Compound	Case	Functional	Remark	Lower bound on the orders of magnitude by which uptake is faster on Mo(110) than on HfO2 at 150 °C	Lower bound on the orders of magnitude by which uptake is faster on Mo(110) than on HfO2 at 250 °C	Lower bound on the orders of magnitude by which uptake is faster on Mo(110) than on HfO2 at 350 °C	Upper bound of log_10(r_Mo(110)/r_HfO2), r = uptake rate, at 150 °C	Upper bound of log_10(r_Mo(110)/r_HfO2), r = uptake rate, at 250 °C	Upper bound of log_10(r_Mo(110)/r_HfO2), r = uptake rate, at 350 °C
clean Mo(110) vs. amorphous HfO2 with 6.7 OH/nm²	initial uptake of tetrakis(dimethylamido)hafnium after the inhibitor acetylacetone (enol) (100 Pa; a full layer wherever it stays), at 10 Pa precursor	transition-state theory on optB88-vdW//r2SCAN+rVV10 (no better than guessing on published processes)	r2SCAN+rVV10 missed its lab check on sticking probabilities; first steps on ideal surfaces, not a film's selectivity; one patch of a glass that a learned potential made; the limits are for a further step that takes 1 s or no time; this approach missed its lab check on selectivity; uptake on HfO2 may be too low; uptake on Mo(110) may be too high	-13.1	-10.5	-8.8	-7.0	-2.8	-1.6